Q: What does r2SCAN give for trigonal In6Ga4Al2As9N3 [#156] (remark: doubtful: it includes the strain energy of another functional's geometry)?
A: The energy of mixing from In3Ga2AlAs6 and In3Ga2AlN6 in the P3m1 structure is 227.4 meV/atom.